Calculated properties

compound & space group & system & functional & remark & result \\
\hline
Zr5TiN6 & P-3m1 & neutral N vacancy (site 1 of 3), 36-atom cell, from the pure elements & mBEEF & doubtful: it includes the strain energy of another functional's geometry & E_f 3.31 eV \\
Zr2NbRh & P4/mmm & (110)-oriented surface, 4.7 Å thick film & r²SCAN & - & mean nearest-neighbour (NN) spacing 2.682 Å; film thickness (nucleus to nucleus) 2.540 Å; separation of the closest pair of atoms 2.656 Å \\